DFT results

With r2SCAN, we obtain for ScHfFeCu (P4mm) a ρλ along the worst axis of 10.4 ×10⁻¹⁶ Ω m² and a spin polarization of the current of 34 %.

Calculations on TaMo5 (P4/mmm, #123) with r2SCAN yield a ρλ along the worst axis of 8.17 ×10⁻¹⁶ Ω m².

With r2SCAN, we obtain for Mg2Si (P4/nmm, #129) a ρλ along the worst axis of 36.1 ×10⁻¹⁶ Ω m².

With r2SCAN, we obtain for NbNi4Al3 (R-3m, #166) a ρλ along the worst axis of 15.3 ×10⁻¹⁶ Ω m².

Calculations on Ba4PdSn (C2/c, #15) with r2SCAN yield a ρλ along the worst axis of 84.4 ×10⁻¹⁶ Ω m² and a spin polarization of the current of -19 %.

Calculations on Hf3V8W (P3m1, #156) with r2SCAN yield a ρλ along the worst axis of 16.2 ×10⁻¹⁶ Ω m².

Calculations on Ta2Rh5Pt (Pbam, #55) with r2SCAN yield a ρλ along the worst axis of 11.8 ×10⁻¹⁶ Ω m².

With r2SCAN, we obtain for YbPtP (P-6m2, #187) a ρλ along the worst axis of 34.8 ×10⁻¹⁶ Ω m².

Calculations on Y4SiBr6 (Pbam, #55) with r2SCAN+rVV10 yield a ρλ along the worst axis of 755 ×10⁻¹⁶ Ω m².

With r2SCAN, we obtain for La3In2Ga2 (C2/m, #12) a ρλ along the worst axis of 36.1 ×10⁻¹⁶ Ω m² and a spin polarization of the current of 9 %.

With r2SCAN, we obtain for Y2MgPt4Al3 (P-4m2, #115) a ρλ along the worst axis of 24.8 ×10⁻¹⁶ Ω m².

With r2SCAN, we obtain for La4Ge5Si2 (P2/m) a ρλ along the worst axis of 33.0 ×10⁻¹⁶ Ω m².

With r2SCAN, we obtain for CuNi3Pd2Te8 (R3m, #160) a ρλ along the worst axis of 21.4 ×10⁻¹⁶ Ω m² and a spin polarization of the current of 3 %.

With r2SCAN, we obtain for MgFeP (Pnma, #62) a ρλ along the worst axis of 26.3 ×10⁻¹⁶ Ω m².

With r2SCAN, we obtain for LaCu2 (P6/mmm) a ρλ along the worst axis of 15.8 ×10⁻¹⁶ Ω m².

With r2SCAN, we obtain for VCr2Ir5 (Immm, #71) a ρλ along the worst axis of 9.93 ×10⁻¹⁶ Ω m² and a spin polarization of the current of -17 %.